vdW-DF-cx run on Pb2ZrSnO6 (I4mm), constrained to the Pb2ZrTiO6 lattice finished: computed energy band gap = 2.44 eV